Simulation summary

Crystal, Space group, System, Functional, Remark, Result
tetragonal BeZnS2, "I-42d, #122", "B incorporated on the Zn sublattice, site fraction 1/8", MS-B86bl, doubtful, net spin moment of the cell 0.333 μB; largest spin moment on one atom 0.076 μB
monoclinic Hf8CN7, "P2/m, #10", "neutral missing Hf atom (site 4 of 4), 32-atom supercell, elemental reference states", r2SCAN-L, doubtful: it includes the strain energy of another functional's geometry, formation energy 4.27 eV